Calculated properties

r2SCAN with hybrid band edges run on GaN with an amorphous TixSi1−xO2 (x = 0.8) overlayer (remark: a learned potential made the glass; this method missed its lab check) finished: hole barrier = 1.464 eV
r2SCAN+rVV10 with HSE06 band edges run on Fm-3m Ir(110) on Pm-3m Sr3BiN(110) (remark: this method failed a lab check: a barrier's change between two metals on one substrate) finished: hole barrier = 0.31 eV
r2SCAN+rVV10 with HSE06 band edges run on cubic VIr3(110)/rhombohedral GeTe(11-20) (remark: this method failed a lab check: a barrier's change between two metals on one substrate) finished: hole barrier = -0.16 eV
r2SCAN+rVV10 with HSE06 band edges run on cubic ThGe(100)/orthorhombic LaAsTe(101) (remark: this method failed a lab check: a barrier's change between two metals on one substrate) finished: hole barrier = 0.28 eV
r2SCAN with hybrid band edges run on 4H-SiC with an amorphous DyO0.91N0.39 overlayer (remark: a learned potential made the glass; 4f levels left out; this method missed its lab check) finished: hole barrier = 0.306 eV
r2SCAN with hybrid band edges run on GaN with an amorphous Al0.8Ta0.2O1.7 overlayer (remark: a learned potential made the glass; this method missed its lab check) finished: hole barrier = 1.183 eV
r2SCAN+rVV10 with HSE06 band edges run on cubic ThP(100)/rhombohedral GeTe(11-20) (remark: this method failed a lab check: a barrier's change between two metals on one substrate) finished: hole barrier = 0.31 eV
r2SCAN+rVV10 with HSE06 band edges run on cubic LiTl(110)/rhombohedral GeTe(11-20) (remark: this method failed a lab check: a barrier's change between two metals on one substrate) finished: hole barrier = 0.18 eV